compound; space group; case; theory; remark; result; measured
chalcopyrite CdGeAs2(110) surface; -; 8.4 Å film; HSEsol; -; E_vac − E_VBM 5.42 eV; -
Si; I-43m, #217; Al_Si (site 2 of 4), 1 in 46; PET-OMat-S (machine-learned potential); -; substitution energy 0.70 eV; -
TiSiC2; P3m1, #156; under -1.5% of biaxial strain in the (0001) plane (on the ordered crystal's own axes); DFT-LDA; -; "computed max. energy gap near E_F 0.995 eV; computed electronic gap between occupied and empty levels 0.995 eV"; -
VTiO4(100) surface; P-42_1m, #113; 6.8 Å film; GGA-PBEsol; -; "average nearest-neighbor distance 1.822 Å; distance between the top and bottom atomic planes of the slab 6.459 Å; minimum atomic pair distance r_min 1.743 Å"; -
HfO2; -; (001) film, about 8 Å thick, with Zr for the outermost Hf; GGA-PBEsol; -; E_vac − E_VBM 5.09 eV; -
Mg3CaH8; Immm, #71; Au_Mg (site 1 of 2), 1 in 6; SevenNet-0 (machine-learned potential); -; substitution energy 1.57 eV; -
TiZrHfGeO8; P222, #16; -; MACE-MPA-0 (machine-learned potential); -; formation energy -3.03 eV/atom; -
HfZr3Si4; Pm; -; MACE-MPA-0 (machine-learned potential); -; formation energy -0.92 eV/atom; -
NaCrSe2; R-3m; -; r²SCAN; -; maximum local spin moment 3.175 μ_B; ordered moment 2.3 μB (for Cr, neutron diffraction)
WNb(010) surface; Cmmm, #65; 9.0 Å film; GGA-PBE; doubtful: it includes the strain energy of another functional's geometry; surface formation energy 2.60 J/m2; -
BiSb3Se2Te4; -; two-dimensional (2D) nanosheet; HSE06@PBE; -; E_vac − E_VBM 5.16 eV; -
NbMoSe4; P-6m2; Ta substituting for Mo, 1 in 4; MACE-MPA-0 (machine-learned potential); doubtful: it includes the strain energy of another functional's geometry; substitution energy -0.38 eV; -